First-principles data

| crystal | symmetry | system | functional | remark | result | lab value |
|---|---|---|---|---|---|---|
| orthorhombic Hf2ZrTiO8 | Cmm2, orthorhombic | -2.4% isotropic strain within the (001) plane | CHGNet 0.3.0 (machine-learned potential) | - | energy relative to the unstrained cell 14.87 meV/atom; mean in-plane stress, positive in tension -8.084 GPa | - |
| monoclinic TiTaWMo | Pm, monoclinic | - | DFT-PBEsol | - | formation energy -0.07 eV per atom | - |
| Hf2WIn | P4/mmm | - | PET-OMat-S (machine-learned potential) | - | volume 20.3 Å³ per atom | - |
| Ga6P2AsSb3 | P3m1 | +2.4% uniaxial strain along [0001] | LC-ωPBE | - | calculated band gap 4.37 eV | - |
| trigonal Sn3TiS7Te | P3m1, trigonal | - | r2SCAN+D3(BJ) | without LO-TO splitting | highest zone-center phonon 365 cm⁻¹ | - |
| orthorhombic ScGaAl2N4 | Cmmm, orthorhombic | under biaxial strain of +2% in the (100) plane, other dimensions fixed | B3PW91 | - | calculated smallest direct gap 3.899 eV | - |
| GaAlN2 | P-4m2 | at 7.5 GPa | DFT-PBEsol | without LO-TO splitting | highest zone-center phonon 798 cm⁻¹ | - |
| Ti2PtNiGe2 | R3m | - | DFT (r2SCAN) | - | volume 16.2 Å³ per atom | - |
| monoclinic LiAg2Al3O6 | C2/m, monoclinic | at the lattice parameters of LiAg2Ga3O6 | hybrid DFT (HSE06) | - | calculated smallest direct gap 3.125 eV | - |
| beta-Si3N4 | P63/m | +2% uniaxial strain along [0001] | DD-r2SCANH | - | calculated smallest direct gap 6.870 eV | unstrained Si3N4 (c (cubic), Fd-3m): band gap 4.8 eV |
| fluorite-type AuIn2 | - | - | DFT-PBEsol | - | bulk modulus 69 GPa | - |
| SrCaAuSb | F-43m | +1.5% uniaxial strain along [100], other dimensions held | r2SCAN+rVV10 | - | calculated band gap 0.64 eV | - |
| triclinic CrWCl4F2 | P-1, triclinic | - | DFT (r2SCAN) | doubtful: it includes the strain energy of another functional's geometry | energy of mixing from CrWF6 and CrWCl6 in the R-3 structure -19.23 meV/atom | - |
| monoclinic LaYSc2Au4Ga4 | C2/m, monoclinic | - | hybrid DFT (HSE06) | - | volume 20.4 Å³ per atom | - |
| trigonal Ba2SrAs2 | P-3m1, trigonal | under biaxial strain of +1.5% in the (0001) plane, other dimensions fixed | DFT (r2SCAN) | - | lowest optical phonon at the zone centre (negative if imaginary) 70.04 cm⁻¹ | - |
| orthorhombic Ti3Fe6InGa2 | Immm, orthorhombic | - | DFT-PBEsol | - | calculated band gap 0.00 eV | - |